Simulation summary

bare W(110), N atom (bonded to 3 H, and to W of the surface) of intact adsorbed NH3, coverage 0.88 per nm² by r²SCAN ΔSCF on r²SCAN+rVV10 geometries (remark: not checked against measurements) => XPS chemical shift of N 1s vs. N bonded to 3 H in NH3(g) (adsorbate-free surface work function added) -0.42 eV, nitrogen 1s chemical shift (initial-state part, relative to nitrogen bonded to 3 H in NH3 vapour, after adding the work function of the surface without adsorbates) 3.08 eV, final-state (FS) term of the N 1s CLS (ref. N bound to 3 H in NH3 gas, adsorbate-free surface WF added) -3.50 eV
hydroxylated monoclinic HfO2(-111), with 2.3 terminal OH and 2.3 bridging OH per nm², N atom (in C10H24N3W; bonded to C and W) of the adsorbed product of the step O-H* + W(NtBu)2(NMe2)2 → O-W(NtBu)2(NMe2)* + HNMe2, coverage 0.76 per nm² by HSE06 ΔSCF on r²SCAN+rVV10 geometries (remark: not checked against measurements; the product may have lower forms) => core-level N 1s binding-energy shift (relative to N bonded to C and W in gaseous W(NtBu)2(NMe2)2) 0.36 eV
α-cristobalite SiO2(101) with 4.9 single silanols per nm², N atom (in C10H26MoN3O; bonded to C and Mo) of the adsorbed product of the step O-Mo(NtBu)2(NMe2)* + H2O → O-Mo(NtBu)(NHtBu)(NMe2)(OH)* (earlier: Mo(NtBu)2(NMe2)2 binds at O-H and loses NMe2 as HNMe2), coverage 0.61 per nm² by HSE06 ΔSCF on r²SCAN+rVV10 geometries (remark: not checked against measurements; the product may have lower forms) => core-level N 1s binding-energy shift (relative to N bonded to C and Mo in gaseous Mo(NtBu)2(NMe2)2) 1.77 eV
Si3N4 on polar Al0.25Ga0.75N surfaces, N atom (bonded to 3 Si at 1.64 to 1.70 Å; 4.6 Å from the defect's centre; 3.7 Å into the amorphous Si3N4 from the interface at the N face (000-1) of Al0.25Ga0.75N) at an N vacancy (charge +1; 0.8 Å into the Al0.25Ga0.75N from the interface at the N face (000-1) of Al0.25Ga0.75N) in a stack by PBEsol ΔSCF on HSE06 geometries (remark: atoms' shifts narrowly missed their lab check; one small model of the interface; includes this model's interface dipole) => ΔEB(N 1s) with respect to the mean EB inside the Al0.25Ga0.75N without the defect 0.03 eV, N 1s ΔBE (initial-state part, ref. mean BE inside Al0.25Ga0.75N without the defect) -0.78 eV, screening contribution to the N 1s core-level shift, referenced to the average inside the Al0.25Ga0.75N without the defect 0.81 eV
bare Ir(111), N atom (bonded to 2 C and Ta; N-C 1.45 Å, N-Ta 2.08 Å) of intact adsorbed Ta(NMe2)5, coverage 0.98 per nm² by r²SCAN ΔSCF on r²SCAN+rVV10 geometries (remark: not checked against measurements; partly dissociated, with a bond stretched by over 18%; the hole is probably overscreened in this small cell; a charge-transfer final state, so the main line may lie higher) => core-level N 1s binding-energy shift (relative to N bonded to 2 C and Ta in gaseous Ta(NMe2)5, a mean over 5 such atoms, after adding the adsorbate-free surface's work function) 0.29 eV, final-state (screening) part of the N 1s shift (relative to N bonded to 2 C and Ta in gaseous Ta(NMe2)5, a mean over 5 such atoms, after adding the adsorbate-free surface's work function) -1.72 eV
hydroxylated m-ZrO2(-111) at a bridging OH coverage of 4.5 nm⁻², N atom (bonded to 2 C and Ti; one of 2 alike) of intact adsorbed Ti(NMe2)4, coverage = 0.75/nm2 by HSE06 ΔSCF on r²SCAN+rVV10 geometries (remark: not checked against measurements; a bond of the surface opens) => N 1s core-level shift with respect to N bound to 2 C and Ti in gaseous Ti(NMe2)4 -0.38 eV
clean β-Ga2O3(010) slab, N atom (bonded to 2 C and Hf, and to Ga of the surface; N-C 1.47 to 1.48 Å, N-Hf 2.52 Å, N-surface Ga 1.94 Å; one of 2 alike) of intact adsorbed Hf(NMe2)4, coverage = 0.73/nm2 by PBEsol ΔSCF on r²SCAN+rVV10 geometries (remark: not checked against measurements; the surface is metastable, as it has a lower form; partly dissociated, with a bond stretched by over 18%; a bond of the surface opens) => N 1s CLS vs. the N site with one Hf and 2 C as bonded neighbours in gas-phase TDMAHf 1.45 eV
Ge(100)-p(2×2) (clean, buckled dimers), N atom (bonded to 2 C and Sn, and to Ge of the surface; one of 2 alike) of intact adsorbed Sn(NMe2)4, coverage = 0.78/nm2 by r²SCAN ΔSCF on r²SCAN+rVV10 geometries (remark: not checked against measurements; at best metastable, as a reacted form is lower; less sure, as electrons probably drifted into a level that the hole pulls down) => XPS chemical shift of N 1s relative to nitrogen bonded to 2 C and Sn in gaseous tetrakis(dimethylamino)tin 0.57 eV, final-state (screening) part of the N 1s shift relative to N bonded to 2 C and Sn in gaseous Sn(NMe2)4 -2.50 eV
hydroxyl-covered (0001) face of alpha-Al2O3 bearing 15.3 bridged OH groups per square nanometre, N atom (bonded to C and Ta; accepting an H bond from O) of intact adsorbed Ta(NtBu)(NMe2)3, coverage = 0.73/nm2 by r²SCAN ΔSCF on r²SCAN+rVV10 geometries (remark: not checked against measurements) => core-level N 1s binding-energy shift (relative to N bonded to C and Ta in gaseous Ta(NtBu)(NMe2)3) -0.93 eV, initial-state part of the N 1s shift (relative to N bonded to C and Ta in gaseous Ta(NtBu)(NMe2)3) -0.07 eV, final-state (screening) part of the N 1s shift (relative to N bonded to C and Ta in gaseous Ta(NtBu)(NMe2)3) -0.86 eV
bare Ta(110), N atom (bonded to 5 Ta of the surface) of adsorbed atomic N, coverage 0.81 per nm² by PBEsol ΔSCF on r²SCAN+rVV10 geometries (remark: not checked against measurements) => XPS chemical shift of N 1s vs. N bonded to 3 H in NH3(g) (adsorbate-free surface work function added) -3.23 eV
clean β-Si3N4(10-10) slab, N atom (bonded to 2 H and C, and to Si of the surface) of intact adsorbed aniline, coverage = 0.76/nm2 by HSE06 ΔSCF on r²SCAN+rVV10 geometries (remark: not checked against measurements; at best metastable, as a reacted form is lower; a bond of the surface opens) => N 1s core-level shift (CLS) referenced to N bonded to 2 H and C in a free aniline molecule 3.42 eV
a-HfO2 between two TaN(001) contacts (4.8 extra O/nm²), N atom (bonded to 1 Al at 1.93 Å and 4 Ta at 2.16 to 2.37 Å; bonded to the added Al; 0.3 Å into the electrode from the electrode's outer plane) at Al on Ta's site (in the electrode's outer plane) in a stack by PBEsol ΔSCF on r²SCAN geometries (remark: atoms' shifts narrowly missed their lab check; one small model of the interface; the stack has a lower, rebuilt form) => N 1s CLS vs. the same atom with the defect absent -0.44 eV, ΔEB^initial(N 1s) vs. the same atom without the defect -0.58 eV, final-state relaxation contribution to the N 1s BE shift vs. the same atom with no defect 0.14 eV
pristine GaAs (110) facet, N atom (bonded to 2 C and Zr, and to Ga of the surface) of intact adsorbed ZrCp(NMe2)3, coverage = 0.74/nm2 by PBEsol ΔSCF on r²SCAN+rVV10 geometries (remark: not checked against measurements) => N 1s core-level binding-energy shift relative to N bonded to 2 C and Zr in gaseous ZrCp(NMe2)3, averaged over 3 such atoms 0.40 eV
uncovered (111) face of palladium, N atom (in C6H14NSi; bonded to 2 C and Si) of reacted SiH3(NiPr2) (split into C6H14NSi (on Pd) and 3 × H (on Pd)), coverage = 0.95/nm2 by PBEsol ΔSCF on r²SCAN+rVV10 geometries (remark: not checked against measurements; other products may be lower) => N 1s CLS (reference: N bonded to 2 C and Si in SiH3(NiPr2) gas, WF of the adsorbate-free surface added) -0.33 eV
pristine TiN (100) facet, N atom (in C10H24N3W; bonded to C and W) of the adsorbed product of the step W(NtBu)2(NMe2)2 → W(NtBu)2(NMe2)* + NMe2*, coverage = 0.86/nm2 by RPBE ΔSCF on r²SCAN+rVV10 geometries (remark: not checked against measurements; the product may have lower forms) => core-level N 1s binding-energy shift (relative to N bonded to C and W in gaseous W(NtBu)2(NMe2)2, after adding the adsorbate-free surface's work function) -1.93 eV
epitaxial Al0.25Ga0.75N on GaN(0001) with no misfit strain relaxation, N atom (bonded to 4 Ga at 1.94 to 1.97 Å; 5.1 Å from the defect's centre; 1.0 Å into the Al0.25Ga0.75N from the interface at the Ga face (0001) of GaN) at an N vacancy (charge +1; 6.1 Å into the Al0.25Ga0.75N from the interface at the Ga face (0001) of GaN) in a stack by PBEsol ΔSCF on HSE06 geometries (remark: atoms' shifts narrowly missed their lab check; one small model of the interface; the alloy is an ordered stand-in) => N 1s CLS vs. the same atom with the defect absent 0.32 eV, ΔEB^initial(N 1s) vs. the same atom without the defect 0.35 eV, final-state relaxation contribution to the N 1s BE shift vs. the same atom with no defect -0.03 eV
Si3N4 on polar GaN surfaces, N atom (bonded to 3 Si at 1.72 to 1.73 Å; 2.8 Å from the defect's centre; 3.5 Å into the amorphous Si3N4 from the interface at the Ga face (0001) of GaN) at an N vacancy (charge +3; 5.1 Å into the amorphous Si3N4 from the interface at the Ga face (0001) of GaN) in a stack by PBEsol ΔSCF on HSE06 geometries (remark: atoms' shifts narrowly missed their lab check; one small model of the interface; includes a wider rearrangement of the stack; a lower structure may be missing; includes this model's interface dipole) => ΔEB(N 1s) with respect to the mean EB inside the GaN without the defect 1.18 eV, N 1s ΔBE (initial-state part, ref. mean BE inside GaN without the defect) 0.32 eV, screening contribution to the N 1s core-level shift, referenced to the average inside the GaN without the defect 0.86 eV
wurtzite AlN, nearest-neighbor Hf_Al–Sc_Al pair, charge +1, atom: N with 2 Al at 1.88 to 1.89 Å, 1 Hf at 2.01 Å and 1 Sc at 2.10 Å, 2.0 Å from the defect by PBEsol ΔSCF on r²SCAN geometries (remark: such values missed their lab check) => N 1s BE shift vs. pristine crystal 0.46 eV
SiO2 on the polar faces of GaN, N atom (bonded to 1 Si at 1.89 Å and 3 Ga at 1.95 to 2.00 Å; bonded to the added Si; 1.3 Å into the GaN from the interface at the Ga face (0001) of GaN) at a Ga dangling bond (backed by three N) with Si in place of the Ga (charge 0; 0.6 Å into the GaN from the interface at the Ga face (0001) of GaN) in a stack by HSE06 ΔSCF (remark: atoms' shifts narrowly missed their lab check; one small model of the interface) => ΔEB(N 1s) with respect to the mean EB inside the GaN without the defect -0.28 eV
uncovered (111) face of aluminum, N atom (in C6H18N3Sn; bonded to 2 C and Sn) of reacted Sn(NMe2)4 (split into C6H18N3Sn (on Al) and C2H6N (on Al)), coverage = 0.91/nm2 by RPBE ΔSCF on r²SCAN+rVV10 geometries (remark: not checked against measurements; other products may be lower; the hole is probably overscreened in this small cell; a charge-transfer final state, so the main line may lie higher) => Fermi-referenced nitrogen 1s binding energy plus the adsorbate-free surface's work function, minus the 1s binding energy of nitrogen bonded to 2 C and Sn in gaseous Sn(NMe2)4 -1.61 eV
wurtzite GaN (P63mc), Re_Ga, charge 0, atom: N with 3 Ga at 1.94 to 1.95 Å and 1 Re at 2.00 Å, 2.0 Å from the defect by PBEsol ΔSCF on r²SCAN geometries (remark: such values missed their lab check) => N 1s BE shift vs. pristine crystal 0.10 eV